DFT results

We ran DFT (PBEsol) on Ca2SrZn (P4mm) (remark: doubtful) and found that its electrical resistivity at 300 K is 28 uOhm cm.
When CdCu2Mg3 (P4/mmm) is calculated with DFT (r2SCAN), the electrical resistivity at 300 K is 5 uOhm cm.
When Ag2HfZr (P4mm) is calculated with DFT (r2SCAN), the electrical resistivity at 300 K is 17 uOhm cm.
When LaIrAl5 (P4/mmm) is calculated with DFT (r2SCAN), the electrical resistivity at 300 K is 14 uOhm cm.
When TaNbVN3 (P3) is calculated with DFT (r2SCAN), the electrical resistivity at 300 K is 24 uOhm cm.
When PSc2Se (R3m) is calculated with DFT (r2SCAN), the electrical resistivity at 300 K is 35 uOhm cm.
When RhPd (P-6m2) is calculated with DFT (r2SCAN) (remark: doubtful: a missing or small moment may come from starting with too little spin, or none), the electrical resistivity at 300 K is 23 uOhm cm.
When RuPtGaAl (F-43m) is calculated with DFT (r2SCAN), the electrical resistivity at 300 K is 10 uOhm cm.
We ran DFT (PBEsol) on La2Pd2Si (Immm) and found that its electrical resistivity at 300 K is 46 uOhm cm.
When NiRhSi4 (R-3m) is calculated with DFT (r2SCAN), the electrical resistivity at 300 K is 13 uOhm cm.
When AlRh3 (I4/mmm) is calculated with DFT (PBEsol), the electrical resistivity at 300 K is 36 uOhm cm.
When HfN4TiZr2 (Pmm2) is calculated with DFT (PBEsol), the electrical resistivity at 300 K is 18 uOhm cm.